Crystal	Space group	Functional	Remark	Result
PdCo₃Ni₃	R3m, no. 160	r²SCAN	-	E_f 0.06 eV atom⁻¹
CsClF₆	R3̄m, no. 166	AM05	without LO-TO splitting	highest optical phonon frequency at Γ 619 cm^-1